Computed values

[r2SCAN on HSE06 geometries] baddeleyite-type HfO2, Nb_Hf-Al_Hf associate, charge -1, spin 1/2, about C1 symmetry, nucleus: O with 1 Al at 2.10 Å, 2 Hf at 2.15 to 2.35 Å and 1 Nb at 2.24 Å, 2.24 Å from the atom with the most spin: Voronoi spin population of the atom = 0.024 electrons
[r2SCAN meta-GGA] interstitial-type O defect near the boundary of a SiO2 layer on Si3N4, host a-Si3N4, depth from interface 2: 1.4 Å, bonded neighbors: 2 Si at q = +2, 2 Si at q = -2 (remark: one site in one model; one charge is only metastable; the glass itself may hold the carrier; includes a wider rearrangement of the stack; the defect moves or rebonds away from this site; not converged with the cell's size; its depth differs with its charge; the same calculation in HSE06 missed its lab check): defect level (+2/+1) above EV of a-Si3N4 = -0.42 eV